DFT results

Task: estimate the r²SCAN+rVV10 result for the reaction [C2H6N]* + MoO2Cl2 → Cl* + [C2H6N]MoO2Cl at a full inhibitor layer of (dimethylamino)trimethylsilane (bound by SiMe3(NMe2) + F* → C2H6N* + SiC3H9F; 2.5 per nm²) on F-terminated amorphous HfO2 (6.7 F nm⁻²) (surface cell area 1.19 nm²) (remark: not checked against measurements; from a constrained structure, not a true saddle; one patch of a glass that a learned potential made; the slab has a lower form).
Answer: transition-state energy (relative to the separated reactants) -0.11 eV and activation barrier (from the adsorbed state) 1.26 eV

Q: What does r²SCAN+rVV10 give for the reaction [C6H6N]* + Ir(MeCp)(chd) → MeCp* + [C6H6N]Ir(chd) (Ir(MeCp)(chd) = (1,3-cyclohexadiene)(methylcyclopentadienyl)iridium) at a full inhibitor layer of aniline (bound by aniline → C6H6N* + ½ H2; 5.4 per nm²), less one molecule per cell, on clean Cu(111) (surface cell area 1.48 nm²) (remark: not checked against measurements; an inhibitor lifts off the surface, over an unknown barrier; from a constrained structure, not a true saddle; includes a rearrangement of the surface; the products lie above the transition state; the top may be a constrained point on the way into the layer)?
A: The transition-state energy (relative to the separated reactants) is 1.93 eV.

Task: estimate the r²SCAN+rVV10 result for the reaction [C6H6N]* + Hf(MeCp)2Me2 → Me* + [C6H6N]Hf(MeCp)2Me* (Hf(MeCp)2Me2 = dimethylbis(methylcyclopentadienyl)hafnium) at a full inhibitor layer of aniline (bound by aniline → C6H6N* + ½ H2; 1.9 per nm²) on clean Ru(0001) (surface cell area 1.57 nm²) (remark: not checked against measurements; an unconfirmed saddle).
Answer: transition-state energy (relative to the separated reactants) -0.59 eV and activation barrier (from the adsorbed state) 0.44 eV

Task: estimate the r²SCAN+rVV10 result for the reaction RuCpEt(CO)2 → Ru(C5H5)(CO)2* + Et* (RuCpEt(CO)2 = dicarbonyl(cyclopentadienyl)(ethyl)ruthenium) at a full inhibitor layer of acetic acid (bound by AcOH → C2H3O2* + ½ H2; 5.6 per nm²) on clean TiN(100) surface (surface cell area 1.78 nm²) (remark: not checked against measurements; an unconfirmed saddle).
Answer: transition-state energy (relative to the separated reactants) 2.07 eV, activation barrier (from the adsorbed state) 2.55 eV and shift of the transition-state energy by the inhibitor (inhibited less uninhibited surface, each at its best site) 2.40 eV

Task: estimate the HSE06-D3(BJ)//r²SCAN+rVV10 result for the reaction O-H* + HfCl4 → O-HfCl3* + HCl at a full inhibitor layer of octylphosphonic acid (bound by OctPO3H2 + OH* → PC8H18O3* + H2O; 4.1 per nm²), less one molecule per cell, on amorphous SiO2 surface bearing 4.1 OH groups per nm² (surface cell area 1.45 nm²) (remark: not checked against measurements; one patch of a glass that a learned potential made; the reference layer relaxed to a lower form; the slab has a lower form; the top may be a constrained point on the way into the layer).
Answer: transition-state energy (relative to the separated reactants) -0.40 eV and shift of the transition-state energy by the inhibitor (inhibited less uninhibited surface, each at its best site) 0.34 eV

Task: estimate the rev-vdW-DF2//r²SCAN+rVV10 result for the reaction [C6H5N]H* + Ru(EtCp)2 → [C6H5N]Ru(EtCp)* + EtCpH (Ru(EtCp)2 = bis(ethylcyclopentadienyl)ruthenium) at a full inhibitor layer of aniline (bound by aniline + OH* → C6H6N* + H2O; 4.3 per nm²) on amorphous InGaZnO4 surface bearing 6.9 OH groups per nm² (surface cell area 1.16 nm²) (remark: not checked against measurements; from a constrained structure, not a true saddle; its electronic state is in doubt; one patch of a glass that a learned potential made; the slab has a lower form).
Answer: transition-state energy (relative to the separated reactants) 5.52 eV and activation barrier (from the adsorbed state) 6.19 eV

Task: estimate the rev-vdW-DF2//r²SCAN+rVV10 result for the reaction HfCp(NMe2)3 → Hf(C5H5)(NMe2)2* + NMe2* (HfCp(NMe2)3 = (cyclopentadienyl)tris(dimethylamido)hafnium) at a full inhibitor layer of butyltrihydroxysilane (bound by Si(nBu)(OH)3 → SiC4H11O3* + ½ H2; 5.4 per nm²) on bare W(110) (1.48 nm² cell) (remark: not checked against measurements; a surface atom is drawn up, over an unknown barrier; from a constrained structure, not a true saddle).
Answer: transition-state energy (relative to the separated reactants) 10.29 eV, activation barrier (from the adsorbed state) 10.76 eV and shift of the transition-state energy by the inhibitor (inhibited less uninhibited surface, each at its best site) 12.67 eV

Task: estimate the RPBE//r²SCAN+rVV10 result for the reaction C8H17S* + H2 → OctSH + H* at a full inhibitor layer of 1-octanethiol (bound by OctSH → C8H17S* + ½ H2; 5.9 per nm²) on clean Mo(110) (surface cell area 1.54 nm²) (remark: r2SCAN+rVV10 missed its lab check on layers' densities and losses; a higher saddle may lie on the way).
Answer: transition-state energy (relative to the separated reactants) 1.15 eV and largest barrier from a minimum on the path itself 1.76 eV